{"formula": "aqueous conversion of [MoO(O2)2(H2O)2] (distorted pentagonal bipyramidal, singlet, ligand bound by 4 O) to [MoO(O2)2(H2O)] (pentagonal pyramidal, singlet, ligand bound by 4 O)", "case": "balanced by liquid water; ligand, in any protonation state: peroxide", "xc": "LC-ωPBE-D3(BJ)/SMD//B3LYP-D4 with no outer waters", "remark": "not checked against measurements", "change in standard Gibbs free energy at 25 °C [kJ mol⁻¹]": -1.2}
{"formula": "aqueous conversion of [Cu(C7H5O2)(H2O)5]⁺ (octahedral, doublet, ligand bound by 1 carboxyl O) to [Cu(C7H5O2)(H2O)4]⁺ (square pyramidal, doublet, ligand bound by 1 carboxyl O)", "case": "balanced by liquid water; ligand, in any protonation state: benzoate", "xc": "ωB97M-V/SMD//B3LYP-D4 with no outer waters", "remark": "not checked against measurements", "change in standard Gibbs free energy at 25 °C [kJ mol⁻¹]": 1.8}
{"formula": "aqueous conversion of [Zn(C3H2O4)2(H2O)]²⁻ (trigonal bipyramidal, singlet, ligand bound by 4 carboxyl O) to [Zn(C3H2O4)2(H2O)2]²⁻ (trigonal bipyramidal, singlet, ligand bound by 3 carboxyl O)", "case": "balanced by liquid water; ligand, in any protonation state: malonate", "xc": "ωB97M-V/SMD//B3LYP-D4 with no outer waters", "remark": "not checked against measurements", "change in standard Gibbs free energy at 25 °C [kJ mol⁻¹]": 19.4}
{"formula": "aqueous conversion of [Zn(C6H4N3)(H2O)5]⁺ (octahedral, singlet, ligand bound by 1 ring N) to [Zn(C6H4N3)(H2O)4]⁺ (trigonal bipyramidal, singlet, ligand bound by 1 ring N)", "case": "balanced by liquid water; ligand, in any protonation state: benzotriazole", "xc": "ωB97M-V/SMD//B3LYP-D4 with no outer waters", "remark": "not checked against measurements", "change in standard Gibbs free energy at 25 °C [kJ mol⁻¹]": 4.4}
{"formula": "the aqueous conversion of [TaF3(OH)2(H2O)] (octahedral, singlet) to [TaOF3(H2O)2] (octahedral, singlet)", "case": "balanced by liquid water", "xc": "r²SCAN-D4/SMD//B3LYP-D4 with no outer waters", "remark": "not checked against measurements", "change in standard Gibbs free energy at 25 °C [kJ mol⁻¹]": 3.9}
{"formula": "aqueous conversion of [Pd(NH2OH)(OH)(H2O)2]⁺ (square planar, singlet, ligand bound by 1 amine N, protonated at O on N) to [Pd(NH2O)(H2O)2]⁺ (square planar, singlet, ligand bound by 1 O on N and 1 amine N)", "case": "balanced by liquid water; ligand, in any protonation state: hydroxylamine", "xc": "ωB97M-V/SMD//B3LYP-D4 with no outer waters", "remark": "not checked against measurements", "change in standard Gibbs free energy at 25 °C [kJ mol⁻¹]": 2.2}
{"formula": "aqueous conversion of [Y(C2O4)(H2O)7]⁺ (tricapped trigonal prismatic, singlet, ligand bound by 2 carboxyl O) to [Y(C2O4)(H2O)6]⁺ (square antiprismatic, singlet, ligand bound by 2 carboxyl O)", "case": "balanced by liquid water; ligand, in any protonation state: oxalate", "xc": "PBE0-D3(BJ)/SMD//B3LYP-D4 with no outer waters", "remark": "not checked against measurements", "change in standard Gibbs free energy at 25 °C [kJ mol⁻¹]": -22.8}
{"formula": "aqueous conversion of [Fe(C2H7O7P2)(OH)(H2O)4]⁺ (octahedral, sextet, ligand bound by 1 phosphoryl O, protonated at alcohol O and phosphoryl O ×3) to [Fe(C2H6O7P2)(H2O)4]⁺ (octahedral, sextet, ligand bound by 2 phosphoryl O, protonated at alcohol O and phosphoryl O ×2)", "case": "balanced by liquid water; ligand, in any protonation state: 1-hydroxyethane-1,1-diphosphonate", "xc": "r²SCAN-D4/SMD//B3LYP-D4 with no outer waters", "remark": "not checked against measurements", "change in standard Gibbs free energy at 25 °C [kJ mol⁻¹]": -12.0}
{"formula": "aqueous conversion of [TiCl(OH)4]⁻ (trigonal bipyramidal, singlet) to [TiOCl(OH)2(H2O)2]⁻ (octahedral, singlet)", "case": "balanced by liquid water", "xc": "LC-ωPBE-D3(BJ)/SMD//B3LYP-D4 with no outer waters", "remark": "not checked against measurements", "change in standard Gibbs free energy at 25 °C [kJ mol⁻¹]": 21.4}
{"formula": "the aqueous conversion of [Ge(HO2)(OH)3(H2O)] (trigonal bipyramidal, singlet, ligand bound by 1 O, protonated at O) to [Ge(HO2)(OH)3] (tetrahedral, singlet, ligand bound by 1 O, protonated at O)", "case": "balanced by liquid water; ligand, in any protonation state: peroxide", "xc": "ωB97M-V/SMD//B3LYP-D4 with no outer waters", "remark": "not checked against measurements", "change in standard Gibbs free energy at 25 °C [kJ mol⁻¹]": -17.3}
{"formula": "aqueous conversion of [Hf(C5H7O2)(OH)3(H2O)] (distorted octahedral, singlet, ligand bound by 2 carbonyl O) to [Hf(C5H7O2)(OH)3] (trigonal bipyramidal, singlet, ligand bound by 2 carbonyl O)", "case": "balanced by liquid water; ligand, in any protonation state: acetylacetonate", "xc": "r²SCAN-D4/SMD//B3LYP-D4 with no outer waters", "remark": "not checked against measurements", "change in standard Gibbs free energy at 25 °C [kJ mol⁻¹]": 21.4}
{"formula": "the aqueous conversion of [In(C7H5O3)(OH)(H2O)4]⁺ (octahedral, singlet, ligand bound by 1 carboxyl O, protonated at phenolic O) to [In(C7H5O3)(OH)(H2O)5]⁺ (pentagonal bipyramidal, singlet, ligand bound by 1 carboxyl O, protonated at phenolic O)", "case": "balanced by liquid water; ligand, in any protonation state: salicylate", "xc": "ωB97M-V/SMD//B3LYP-D4 with 12 explicit outer waters and a learned potential's vibrations", "remark": "not checked against measurements; unsure by about 10 kJ/mol", "change in standard Gibbs free energy at 25 °C [kJ mol⁻¹]": 32.0}
{"formula": "aqueous conversion of [In(C3H6NO3)(H2O)4]²⁺ (octahedral, singlet, ligand bound by 1 amine N and 1 carboxyl O, protonated at alcohol O) to [In(C3H7NO3)(OH)(H2O)4]²⁺ (octahedral, singlet, ligand bound by 1 carboxyl O, protonated at alcohol O and amine N)", "case": "balanced by liquid water; ligand, in any protonation state: L-serinate", "xc": "PBE0-D3(BJ)/SMD//B3LYP-D4 with no outer waters", "remark": "not checked against measurements", "change in standard Gibbs free energy at 25 °C [kJ mol⁻¹]": 13.4}
{"formula": "aqueous conversion of [Cu(C2HO4)(H2O)2] (roughly seesaw, singlet, ligand bound by 2 carboxyl O, protonated at carboxyl O) to [Cu(C2HO4)(H2O)] (T-shaped, singlet, ligand bound by 2 carboxyl O, protonated at carboxyl O)", "case": "balanced by liquid water; ligand, in any protonation state: oxalate", "xc": "r²SCAN-D4/SMD//B3LYP-D4 with no outer waters", "remark": "not checked against measurements", "change in standard Gibbs free energy at 25 °C [kJ mol⁻¹]": -0.4}
{"formula": "aqueous conversion of [Ag(NH3)(H2O)3]⁺ (roughly tetrahedral, singlet) to [Ag(NH3)(H2O)2]⁺ (T-shaped, singlet)", "case": "balanced by liquid water", "xc": "ωB97M-V/SMD//B3LYP-D4 with no outer waters", "remark": "not checked against measurements", "change in standard Gibbs free energy at 25 °C [kJ mol⁻¹]": -6.7}
{"formula": "aqueous conversion of [Zr(CO3)(OH)2(H2O)3] (pentagonal bipyramidal, singlet, ligand bound by 2 O) to [Zr(HCO3)(OH)3(H2O)2] (octahedral, singlet, ligand bound by 1 O, protonated at O)", "case": "balanced by liquid water; ligand, in any protonation state: carbonate", "xc": "ωB97M-V/SMD//B3LYP-D4 with no outer waters", "remark": "not checked against measurements", "change in standard Gibbs free energy at 25 °C [kJ mol⁻¹]": 5.2}
{"formula": "aqueous conversion of [Ni(NH3)3(OH)(H2O)2]⁺ (octahedral, triplet) to [Ni(NH3)3(OH)(H2O)]⁺ (square pyramidal, triplet)", "case": "balanced by liquid water", "xc": "PBE0-D3(BJ)/SMD//B3LYP-D4 with no outer waters", "remark": "not checked against measurements", "change in standard Gibbs free energy at 25 °C [kJ mol⁻¹]": 0.0}
{"formula": "aqueous conversion of [Ba(NH3)(OH)(H2O)6]⁺ (distorted square antiprismatic, singlet) to [Ba(NH3)(OH)(H2O)5]⁺ (capped octahedral, singlet)", "case": "balanced by liquid water", "xc": "LC-ωPBE-D3(BJ)/SMD//B3LYP-D4 with no outer waters", "remark": "not checked against measurements", "change in standard Gibbs free energy at 25 °C [kJ mol⁻¹]": 8.8}
{"formula": "aqueous conversion of [Ni(C5H10NO2S)(H2O)3]⁺ (octahedral, triplet, ligand bound by 1 amine N, 1 carboxyl O and 1 thioether S) to [Ni(C5H10NO2S)(H2O)2]⁺ (square pyramidal, triplet, ligand bound by 1 amine N, 1 carboxyl O and 1 thioether S)", "case": "balanced by liquid water; ligand, in any protonation state: L-methioninate", "xc": "PBE0-D3(BJ)/SMD//B3LYP-D4 with no outer waters", "remark": "not checked against measurements", "change in standard Gibbs free energy at 25 °C [kJ mol⁻¹]": 16.4}
{"formula": "aqueous conversion of [Zn(CH5N)(H2O)5]²⁺ (octahedral, singlet, ligand bound by 1 amine N) to [Zn(CH5N)(H2O)3]²⁺ (tetrahedral, singlet, ligand bound by 1 amine N)", "case": "balanced by liquid water; ligand, in any protonation state: methylamine", "xc": "PBE0-D3(BJ)/SMD//B3LYP-D4 with no outer waters", "remark": "not checked against measurements", "change in standard Gibbs free energy at 25 °C [kJ mol⁻¹]": 10.0}
{"formula": "aqueous conversion of [TiO(C2H5NO2)(H2O)4]²⁺ (octahedral, singlet, ligand bound by 1 carboxyl O, protonated at amine N) to [Ti(C2H5NO2)(OH)2(H2O)3]²⁺ (octahedral, singlet, ligand bound by 1 carboxyl O, protonated at amine N)", "case": "balanced by liquid water; ligand, in any protonation state: glycinate", "xc": "ωB97M-V/SMD//B3LYP-D4 with 12 explicit outer waters and a learned potential's vibrations", "remark": "not checked against measurements; unsure by about 10 kJ/mol", "change in standard Gibbs free energy at 25 °C [kJ mol⁻¹]": 4.0}
{"formula": "aqueous conversion of [Fe(CH3N5)2(OH)2(H2O)2]⁺ (distorted octahedral, sextet, ligand bound by 2 ring N, protonated at ring N ×2) to [Fe(CH3N5)2(OH)2(H2O)]⁺ (trigonal bipyramidal, sextet, ligand bound by 2 ring N, protonated at ring N ×2)", "case": "balanced by liquid water; ligand, in any protonation state: 5-aminotetrazolate", "xc": "ωB97M-V/SMD//B3LYP-D4 with no outer waters", "remark": "not checked against measurements", "change in standard Gibbs free energy at 25 °C [kJ mol⁻¹]": 11.4}
{"formula": "the aqueous conversion of [Cd(NO3)(H2O)5]⁺ (distorted pentagonal bipyramidal, singlet, ligand bound by 2 O) to [Cd(NO3)(H2O)5]⁺ (octahedral, singlet, ligand bound by 1 O)", "case": "ligand, in any protonation state: nitrate", "xc": "r²SCAN-D4/SMD//B3LYP-D4 with no outer waters", "remark": "not checked against measurements", "change in standard Gibbs free energy at 25 °C [kJ mol⁻¹]": 8.3}
{"formula": "the aqueous conversion of [GaF2(OH)(H2O)3] (octahedral, singlet) to [GaF2(OH)(H2O)2] (trigonal bipyramidal, singlet)", "case": "balanced by liquid water", "xc": "r²SCAN-D4/SMD//B3LYP-D4 with no outer waters", "remark": "not checked against measurements", "change in standard Gibbs free energy at 25 °C [kJ mol⁻¹]": -5.5}